DFT results

| formula | system | method | remark | lattice thermal conductivity at 300 K (free paths limited by boundaries to 20 nm) [W/(m K)] | lattice thermal conductivity at 300 K (free paths limited by boundaries to 100 nm) [W/(m K)] | lattice thermal conductivity at 300 K (free paths limited by boundaries to 1000 nm) [W/(m K)] |
|---|---|---|---|---|---|---|
| monoclinic gallia | Se substitutional on O, threefold (two octahedral Ga neighbors) O site, neutral, 1e20 defects/cm³, averaged over directions | PBEsol (partly with r2SCAN force constants) + T-matrix and Boltzmann transport | the same calculation in r2SCAN missed its lab check | 5.11 | 8.09 | 12.2 |